DFT results

Crystal; Case; Functional; Remark; Result
(Mg, Ti)-codoped Al0.67Sc0.33N in the rocksalt structure (2.08% and 2.08% of cation sites, respectively); fully relaxed Al30Sc16TiMgN48 supercell, one special quasi-random structure; r²SCAN+rVV10; -; "effective coordination number of Ti 5.9; mean bond length of Ti 2.068 Å; effective coordination number of N 5.8; mean bond length of N 2.099 Å"
titanium-doped ZrO2 in the polar Pca2_1 phase, Ti on 3.12% of cation sites; fully relaxed Zr31TiO64 supercell, one special quasi-random structure; r²SCAN+rVV10; -; "effective coordination number of Ti 5.8; mean bond length of Ti 2.014 Å; effective coordination number of Zr 6.7; mean bond length of Zr 2.145 Å; effective coordination number of O 3.4; mean bond length of O 2.139 Å"
perovskite-type BaTiO3 in which gallium replaces 1 of the titanium atoms and fluorine replaces 1 of the oxygen atoms in 8 formula units; most stable ordering identified (Cm), optimized at zero stress; r²SCAN+rVV10; not checked against measurements; "effective coordination number of Ti 5.2; largest displacement of Ti from its ideal site 0.23 Å; mean bond length of Ga 2.010 Å; shortest bond of Ga 1.972 Å; effective coordination number of Ga 5.8; largest displacement of Ga from its ideal site 0.08 Å"
Ti-doped t-HfO2 (P42/nmc, 12.5% Ti on cation sites); ε_xx = ε_yy = -2% referred to the polar phase's (001) plane, this phase's own lowest-energy orientation, one SQS realization, Hf28Ti4O64; r²SCAN+rVV10; the tetragonal cell is distorted, and is tetragonal only on average; "effective coordination number of Ti 4.8; mean bond length of Ti 1.906 Å; effective coordination number of Hf 6.4; mean bond length of Hf 2.111 Å; effective coordination number of O 3.1; mean bond length of O 2.081 Å"
titanium-doped HfO2 in the polar Pca2_1 phase, Ti on 6.25% of cation sites; (001) film, ε_xx = ε_yy = -3%, single SQS cell (Hf30Ti2O64); r²SCAN+rVV10; -; "effective coordination number of Ti 6.4; mean bond length of Ti 2.013 Å; effective coordination number of Hf 6.8; mean bond length of Hf 2.105 Å; effective coordination number of O 3.4; mean bond length of O 2.095 Å"
TiO2 (anatase, 8 f.u. cell, 7 Ge in place of Ti); single quasirandom supercell with P-42m symmetry at zero stress; r²SCAN+rVV10; not checked against measurements; "effective coordination number of Ti 6; largest displacement of Ti from its ideal site 0.00 Å; largest displacement of O from its ideal site 0.06 Å"
(111)-stacked superlattice of perovskite-structured SrTiO3 and SrSnO3; cation planes per layer: 2/2, stress: zero, SG Pc; r²SCAN+rVV10; not checked against measurements; "effective coordination number of Ti 6; largest displacement of Ti from its ideal site 0.02 Å; mean bond length of Sn 2.039 Å; shortest bond of Sn 2.025 Å; effective coordination number of Sn 6; largest displacement of Sn from its ideal site 0.03 Å"
rutile TiO2 with 2 Al for Ti and 1 O vacancy in 16 formula units; lowest arrangement found, (100) film at 0% biaxial strain, space group Fmm2; r²SCAN+rVV10; "not checked against measurements; functionals give different space groups"; "effective coordination number of Ti 5.6; largest displacement of Ti from its ideal site 0.39 Å; largest displacement of O from its ideal site 0.18 Å"
rutile-phase TiO2 containing 2 Al in place of Ti and 1 vacant O site per 8 formula units; lowest-energy config. found, (110) film, ε_biaxial = -1%, SG Cm; r²SCAN+rVV10; not checked against measurements; "effective coordination number of Ti 5.4; largest displacement of Ti from its ideal site 0.45 Å; largest displacement of O from its ideal site 0.28 Å"
perovskite BaTiO3 containing 1 Ba vacancy and 2 interstitial H per 8 formula units; most favorable arrangement found, P1 symmetry, no external stress; r²SCAN+rVV10; not checked against measurements; "effective coordination number of Ti 4.9; largest displacement of Ti from its ideal site 0.27 Å; largest displacement of O from its ideal site 0.22 Å; mean bond length of H 0.970 Å; shortest bond of H 0.970 Å; effective coordination number of H 1"
rutile TiO2 with 1 Pb for Ti and 2 Ta for Ti in 8 formula units; lowest arrangement found, stress-free, space group Cm; r²SCAN+rVV10; not checked against measurements; "effective coordination number of Ti 4.8; largest displacement of Ti from its ideal site 0.54 Å; mean bond length of Pb 2.397 Å; shortest bond of Pb 2.368 Å; effective coordination number of Pb 6; largest displacement of Pb from its ideal site 0.04 Å"
rutile TiO2 with 5 Ti replaced by Hf in a supercell of 8 formula units; one quasi-random cell, stress-free, space group Imm2; r²SCAN+rVV10; not checked against measurements; "effective coordination number of Ti 5.6; largest displacement of Ti from its ideal site 0.22 Å; largest displacement of O from its ideal site 0.11 Å"
rutile TiO2 with 1 Al for Ti and 1 interstitial H in 8 formula units; lowest arrangement found, (001) film at 0% biaxial strain, space group P1; r²SCAN+rVV10; not checked against measurements; "effective coordination number of Ti 5.7; largest displacement of Ti from its ideal site 0.23 Å; largest displacement of O from its ideal site 0.22 Å; mean bond length of H 0.979 Å; shortest bond of H 0.979 Å; effective coordination number of H 1"
perovskite CaTiO3 with 1 Ti replaced by Hf in a supercell of 8 formula units; SG P1, stress = 0; r²SCAN+rVV10; not checked against measurements; "effective coordination number of Ti 5.9; largest displacement of Ti from its ideal site 0.10 Å; mean bond length of Hf 2.049 Å; shortest bond of Hf 2.046 Å; effective coordination number of Hf 6; largest displacement of Hf from its ideal site 0.01 Å"
RP-phase Sr3Ti2O7; (001) film at -2% biaxial strain, space group Ccce; r²SCAN+rVV10; not checked against measurements; "effective coordination number of Ti 5.9; largest displacement of Ti from its ideal site 0.03 Å; largest displacement of O from its ideal site 0.12 Å"
perovskite PbTiO3; (001) film at 0% biaxial strain, space group Amm2; r²SCAN+rVV10; not checked against measurements; "effective coordination number of Ti 5.1; largest displacement of Ti from its ideal site 0.25 Å; largest displacement of O from its ideal site 0.02 Å"